Q: What does r2SCAN give for a neutral carbon vacancy defect (Vac_{C}) (site 1 of 3) in Ta4C3 in R3m (supercell of 28 atoms, under carbon-rich conditions)?
A: The formation energy is 2.21 eV.